Calculated properties

According to GGA-PBE, ZrTiGe2 (11-20) (space group R-3m) (3.8 Å film) has a mean nearest-neighbour distance of 2.543 angstrom, a slab thickness between the outermost nuclei of 2.361 angstrom and a shortest nearest-neighbor distance of 2.511 angstrom.
According to GGA-PBE, the (11-20) surface of Ga2Al2As3Sb (space group R3m) (4.2 Å film) has a mean nearest-neighbour distance of 2.457 angstrom, a slab thickness between the outermost nuclei of 3.040 angstrom and a shortest nearest-neighbor distance of 2.419 angstrom.
At the GGA-PBE level, PdAuSn2 (10-10) (space group P-3m1) (3.7 Å film) shows a mean nearest-neighbour distance of 2.714 angstrom, a slab thickness between the outermost nuclei of 1.978 angstrom and a shortest nearest-neighbor distance of 2.693 angstrom.
At the PBE+D3(BJ) level, a sheet of As4P3I3 (space group Cm) (2 layers) shows a mean nearest-neighbour distance of 2.557 angstrom, a thickness d from the bottommost to the topmost atom of 13.76 angstrom and an average interlayer spacing of 7.723 angstrom.
At the GGA-PBEsol level, CdPb (11-20) (space group P-6m2) (8.5 Å film) shows a mean nearest-neighbour distance of 3.050 angstrom, a slab thickness between the outermost nuclei of 6.758 angstrom and a shortest nearest-neighbor distance of 2.920 angstrom.
According to GGA-PBEsol, TaNb3N4 (100) (space group Imm2) (5.9 Å film) has a mean nearest-neighbour distance of 2.060 angstrom, a slab thickness between the outermost nuclei of 4.375 angstrom and a shortest nearest-neighbor distance of 1.991 angstrom.
At the GGA-PBEsol level, the (100) surface of Zr4CAs4 (space group I4/mmm) (7.0 Å film) shows a mean nearest-neighbour distance of 2.456 angstrom, a slab thickness between the outermost nuclei of 5.227 angstrom and a shortest nearest-neighbor distance of 2.089 angstrom.
At the GGA-PBEsol level, SnSiO4 (010) (space group Cmmm) (9.7 Å film) shows a mean nearest-neighbour distance of 1.848 angstrom, a slab thickness between the outermost nuclei of 8.765 angstrom and a shortest nearest-neighbor distance of 1.725 angstrom.
At the GGA-PBEsol level, the (100) surface of TaMo (space group Cmmm) (6.4 Å film) shows a mean nearest-neighbour distance of 2.627 angstrom, a slab thickness between the outermost nuclei of 4.677 angstrom and a shortest nearest-neighbor distance of 2.609 angstrom.
At the GGA-PBEsol level, a slab cut parallel to the (001) plane of MnO (about 11 Å thick, with Fe for the outermost Mn) shows a mean nearest-neighbour distance of 2.072 angstrom, a thickness d from the bottommost to the topmost atom of 8.536 angstrom and a shortest interatomic distance between a substituted site and the remainder of the film of 2.111 angstrom.
According to PBE+D3(BJ), a free-standing 2D crystal of CdCl2 (space group P-4m2) (4 layers) has a mean nearest-neighbour distance of 2.497 angstrom.
At the GGA-PBEsol level, Ti2SiGe (010) (space group P-6m2) (3.5 Å film) shows a mean nearest-neighbour distance of 2.481 angstrom, a slab thickness between the outermost nuclei of 2.039 angstrom and a shortest nearest-neighbor distance of 2.470 angstrom.
At the GGA-PBE level, CoCrSi2 (001) (space group P2_1) (9.1 Å film) shows a mean nearest-neighbour distance of 2.328 angstrom, a slab thickness between the outermost nuclei of 7.952 angstrom and a shortest nearest-neighbor distance of 2.260 angstrom.
At the GGA-PBE level, GaAl2 (001) (space group I4/mmm) (5.9 Å film) shows a mean nearest-neighbour distance of 2.924 angstrom, a slab thickness between the outermost nuclei of 4.323 angstrom and a shortest nearest-neighbor distance of 2.924 angstrom.
At the GGA-PBE level, body-centered cubic Nb (110) (9.4 Å film) shows a mean nearest-neighbour distance of 2.770 angstrom, a slab thickness between the outermost nuclei of 6.802 angstrom and a shortest nearest-neighbor distance of 2.770 angstrom.
According to GGA-PBEsol, Ti3Co2NiSi3 (110) (space group Amm2) (5.2 Å film) has a mean nearest-neighbour distance of 2.290 angstrom, a slab thickness between the outermost nuclei of 4.522 angstrom and a shortest nearest-neighbor distance of 2.189 angstrom.
According to GGA-PBEsol, Heusler Co2MnGa (110) (6.0 Å film) has a mean nearest-neighbour distance of 2.395 angstrom, a slab thickness between the outermost nuclei of 4.296 angstrom and a shortest nearest-neighbor distance of 2.343 angstrom.
At the GGA-PBEsol level, the (0001) surface of InCu3O2 (space group R-3m) (9.7 Å film) shows a mean nearest-neighbour distance of 1.913 angstrom, a slab thickness between the outermost nuclei of 7.831 angstrom and a shortest nearest-neighbor distance of 1.809 angstrom.
According to GGA-PBEsol, Au2AlSn (11-20) (space group P-6m2) (8.2 Å film) has a mean nearest-neighbour distance of 2.641 angstrom, a slab thickness between the outermost nuclei of 6.791 angstrom and a shortest nearest-neighbor distance of 2.590 angstrom.
At the GGA-PBE level, B27 TiSi (010) (7.3 Å film) shows a mean nearest-neighbour distance of 2.455 angstrom, a slab thickness between the outermost nuclei of 5.679 angstrom and a shortest nearest-neighbor distance of 2.367 angstrom.
According to GGA-PBEsol, the (001) surface of beta-Ag2Te (space group P21/c) (11.4 Å film) has a mean nearest-neighbour distance of 2.753 angstrom, a slab thickness between the outermost nuclei of 9.267 angstrom and a shortest nearest-neighbor distance of 2.696 angstrom.
At the GGA-PBE level, ScAl2N3 (10-10) (space group P-3m1) (9.1 Å film) shows a mean nearest-neighbour distance of 1.974 angstrom, a slab thickness between the outermost nuclei of 7.503 angstrom and a shortest nearest-neighbor distance of 1.918 angstrom.
At the GGA-PBEsol level, MoFe2B4 (001) (space group Immm) (18.8 Å film) shows a mean nearest-neighbour distance of 1.934 angstrom, a slab thickness between the outermost nuclei of 17.06 angstrom and a shortest nearest-neighbor distance of 1.778 angstrom.
According to GGA-PBEsol, CoNiGeSi (010) (space group Pmn2_1) (5.3 Å film) has a mean nearest-neighbour distance of 2.294 angstrom, a slab thickness between the outermost nuclei of 4.545 angstrom and a shortest nearest-neighbor distance of 2.237 angstrom.